Calculated properties

Crystal & Space group & Case & Theory & Result & experiment \\
\hline
Zn$_3$MoO$_6$ (zinc molybdenum oxide) & P-42$_1$m, #113 & - & r2SCAN meta-GGA & calculated smallest valence-to-conduction band separation at the same k-point 2.08 eV & - \\
TiGe2N4 & P63/mmc & no spin & r2SCAN meta-GGA & calculated density 5.13 g/cc; cohesive energy of the solid 5.05 eV atom⁻¹ & - \\
PbNi2HfO6 & R3 & - & r²SCAN+U & formation energy from the elements -1.94 eV atom⁻¹ & - \\
CuZr$_2$O$_5$ (copper zirconium oxide) & I4/m, #87 & - & r2SCAN meta-GGA & magnetic moment per atom 0.00 Bohr magnetons per atom & - \\
cuprous ferrite (CuFeO$_2$) & Pmc2$_1$, #26 & - & HSE06 hybrid DFT & calculated electronic band gap 1.81 eV & CuFeO2 (R-3m): band gap = 1.5 eV (p-type) \\
Y$_2$FeSn$_4$ intermetallic & Amm2, #38 & - & r2SCAN meta-GGA & calculated density 6.87 g/cc; signed distance to the hull of all other phases (positive above) 116 meV per atom; cohesive energy of the solid 4.14 eV atom⁻¹; density of states at the Fermi level 0.43 per eV per atom & - \\
FeMnGdSrO$_6$ & P2$_1$, #4 & - & r²SCAN+U & volume per atom 11.3 Å^3/atom & - \\
BaRh$_2$Si$_2$ (barium rhodium silicide) & I4/mmm, #139 & - & r2SCAN meta-GGA & volume per atom 20.6 Å^3/atom & - \\